First-principles data

[r2SCAN] La2CuSbS5 (#36): field gradient Vzz (Cu) = 3.18 ×10²¹ V/m², field gradient's asymmetry (Cu) = 0.36, quadrupole coupling size (Cu) = 16.9 MHz, highest NQR line (Cu) = 8.64 MHz, field gradient Vzz (Sb) = 4.85 ×10²¹ V/m², field gradient's asymmetry (Sb) = 0.57
[r2SCAN] Ti3S4 (#176): elastic constant (C11) = 136 GPa, elastic constant (C12) = 45.7 GPa, elastic constant (C13) = 46.3 GPa, elastic constant (C33) = 168 GPa, elastic constant (C44) = 67.0 GPa
[r2SCAN] Nb2RhAu (P4/mmm): calculated band gap = 0.0 eV
[r2SCAN+U] Mn2P5O16 (P2/c): net magnetic moment = 0.3 μB per atom
[r2SCAN] Zr6IrCu5 (Cmmm): states at the Fermi level = 0.85 per eV per atom
[r2SCAN] MgAu8In2 (Immm): elastic constant (C11) = 127 GPa, elastic constant (C12) = 113 GPa, elastic constant (C13) = 102 GPa, elastic constant (C22) = 135 GPa, elastic constant (C23) = 110 GPa, elastic constant (C33) = 135 GPa
[r2SCAN] Na2SiN2 (#72): mean Bader charge (Na) = 0.84 e, mean Bader charge (Si) = 3.09 e, mean Bader charge (N) = -2.39 e
[r2SCAN] Pd2Ag4Au3 (#12): permittivity at 633 nm (ε1) = -8.7, permittivity at 633 nm (ε2) = 12
[r2SCAN] ScPt9Al2 (P4/mmm): elastic constant (C11) = 331 GPa, elastic constant (C12) = 190 GPa, elastic constant (C13) = 190 GPa, elastic constant (C33) = 336 GPa, elastic constant (C44) = 116 GPa, elastic constant (C66) = 115 GPa
[r2SCAN] C12H30N4O4 (#2): r2SCAN gap without the coupling = 6.02 eV
[r2SCAN] ZrRh2Au (#123): electrons per atom (filled shells, Zr 4d) = 2.9, band centre from the Fermi level (filled shells, Zr 4d) = -2.99 eV, electrons per atom (filled shells, Rh 4d) = 8.4, band centre from the Fermi level (filled shells, Rh 4d) = -2.28 eV, electrons per atom (filled shells, Au 5d) = 9.5, band centre from the Fermi level (filled shells, Au 5d) = -5.13 eV
[r2SCAN+U] PbCo2V2O8 (#110): electrons per atom (filled shells, V 3d) = 2.9, band centre from the valence band top (filled shells, V 3d) = -3.81 eV, electrons per atom (filled shells, O 2p) = 4.9, band centre from the valence band top (filled shells, O 2p) = -3.06 eV
[r2SCAN] Fe3GaSn2 (#191): nearest neighbours (Fe–Fe) = 2.57 Å, nearest neighbours (Fe–Ga) = 2.57 Å, nearest neighbours (Fe–Sn) = 2.70 Å
[r2SCAN] CaPd5Sb2 (#71): electrons per atom (filled shells, Pd 4d) = 9.4, band centre from the Fermi level (filled shells, Pd 4d) = -3.00 eV, electrons per atom (filled shells, Sb 5s) = 1.6, band centre from the Fermi level (filled shells, Sb 5s) = -10.21 eV, electrons per atom (filled shells, Sb 5p) = 3.5, band centre from the Fermi level (filled shells, Sb 5p) = -4.05 eV
[r2SCAN] Nb4C3As (#194): nearest neighbours (Nb–C) = 2.20 Å, nearest neighbours (Nb–As) = 2.67 Å
[r2SCAN+rVV10] BaPd2Sb2 (#11): wavelength (dip in reflectance) = 480 nm, reflectance (dip in reflectance) = 24 %
[r2SCAN] Ca2MgNi3Ge4 (#115): mean Bader basin volume (Ca) = 13.4 Å³, mean Bader basin volume (Mg) = 6.0 Å³, mean Bader basin volume (Ni) = 16.6 Å³, mean Bader basin volume (Ge) = 22.5 Å³
[r2SCAN] BaSr4Mg (#123): unscreened plasma energy of free electrons = 2.70 eV, least unscreened plasma energy over polarisations = 1.67 eV, lowest plasmon = 5.53 eV, plasmonic quality −ε1/ε2 at 633 nm = 0.97, sunlight absorbed by an opaque piece = 40 %, daylight through a 10 nm film = 56 %
[r2SCAN+rVV10] FrPdPo (#12): wavelength (dip in reflectance) = 620 nm, reflectance (dip in reflectance) = 18 %
[r2SCAN+U shifted to the HSE06 gap] MnPaTiO6 (#15): refractive index at 589 nm (at 28° from c) = 2.23, refractive index at 589 nm (at 34° from a) = 2.38, refractive index at 589 nm (along b) = 2.59
[r2SCAN] Ta2BAs (#194): states at Fermi level with spin-orbit coupling = 0.20 per eV per atom
[r2SCAN] Sr6Rh5O15 (#155): hole mass (in the ab plane) = 9.8 m_e, hole mass (along c) = 4.5 m_e
[r2SCAN+rVV10 shifted to the HSE06 gap] Tl2CaUSe4 (#10): refractive index at 589 nm (at 40° from a) = 2.66, refractive index at 589 nm (along b) = 2.78, refractive index at 589 nm (at 23° from c) = 2.78
[r2SCAN+U] YbPu(BO3)2 (#148): volume = 12 Å³ per atom